| formula | system | method | remark | maximum ALD window temperature in a 50–400 °C scan [°C] |
|---|---|---|---|---|
| thermally driven ALD of Ir on Ir(100) with iridium 2,4-pentanedionate, Ir(C5H7O2)3, followed by NH3 | doses: 10 Pa for 2 s then 100 Pa for 10 s, with 5 s purges, acac: acetylacetonate | a mean-field microkinetic model on rev-vdW-DF2 (worse than guessing on published processes) | this model missed its lab check; the model has no sink for the precursor's carbon, so any that stays limits growth; no sign that the precursor is stable; saturation is unsure, as dense layers rebuild the surface; rests on which adsorbates are assumed to crowd each other; the precursor may go on decomposing, so the real window may end far lower; the film may be impure | 400 |
| Rh thermal ALD on Rh(211) with Rh(acac)3 as precursor, O2 as first co-reactant and H2 as second co-reactant | doses: 10 Pa for 2 s then 100 Pa for 10 s then 100 Pa for 10 s, with 5 s purges, acac: acetylacetonate | a mean-field microkinetic model on r2SCAN+rVV10//rev-vdW-DF2 (worse than guessing on published processes) | this model missed its lab check; every site acts as a step edge in the model; the model has no sink for the precursor's carbon, so any that stays limits growth; no sign that the precursor is stable; saturation is unsure, as dense layers rebuild the surface; the slab's lower magnetic state isn't used | 400 |